IrPtNi2Si4 [Pm] | r2SCAN+rVV10 (remark: doubtful: it includes the strain energy of another functional's geometry) | E_form: -0.62 eV atom⁻¹